amorphous In-Ga-Zn oxide (In:Ga:Zn = 5:1:6), O atom (bonded to 3 In at 2.07 to 2.20 Å), defect-free, quenched sample 2 / r2SCAN (remark: such values missed their lab check; a learned potential made the glass; the sign means little, as η is near 1) / quadrupole coupling C_Q of ¹⁷O: -2.98 MHz / field-gradient asymmetry η: 0.95
Pt2Al3 (P-3m1), Pt vacancy / r2SCAN + transition-state theory with r2SCAN vibrations (remark: this method missed its lab check on diffusion in compounds) / log10 of the defect's own diffusion coefficient in cm²/s at 300 °C (in the basal plane): -25.3